compound & case & method & remark & result \\
\hline
reaction Rh(Me-amd)(CO)* → Rh(CO)* + Me-amd* on Si-terminated MnP-type RhSi(011) (axes b < a < c) & Me-amd: N,N'-dimethylacetamidinate & r2SCAN+rVV10//rev-vdW-DF2 & this method puts whole depositions too far uphill & reaction energy (each species adsorbed separately) 0.03 eV \\
reaction Si2H6* → SiH3SiH2* + H* on Si-terminated CoSi2(111) precovered with 5.4 SiCl per nm² & periodic surface cell of 1.12 square nanometres & RPBE//rev-vdW-DF2 & not checked against measurements & reaction energy (each species adsorbed separately) -0.21 eV \\
W(110) + 8.0 F nm⁻² (terrace) & etch step *WF3 + *F → WF4(g) (the W is an adatom, and takes F from the terrace), in-plane supercell area: 1.13 nm2 & rev-vdW-DF2//r2SCAN+rVV10 & not checked against measurements & reaction energy (to the adsorbed products, before desorption) 0.13 eV \\
a-Ta$_{2}$O$_{5}$ with an OH site density of 4.7 sites/nm² & reaction [C2H3O2]H* + Ru(EtCp)2 → [C2H3O2]Ru(EtCp)* + EtCpH (Ru(EtCp)2 = bis(ethylcyclopentadienyl)ruthenium) at a full inhibitor layer of acetic acid (bound by AcOH + OH* → C2H3O2* + H2O; 3.9 per nm²), less one molecule per cell,, 1.27 nm² periodic slab model & rev-vdW-DF2//r2SCAN+rVV10 & not checked against measurements; one patch of a glass that a learned potential made; the slab has a lower form & reaction energy (from the separated reactants to the adsorbed products) -0.11 eV; reaction energy (from the separated reactants to the separated products) 0.93 eV \\